DFT results

Q: What does LAK give for Ta4CN2 in I4/mmm, #139?
A: The density of states N(E) averaged over approximately EF ± 0.2 eV is 0.387 states/eV per atom.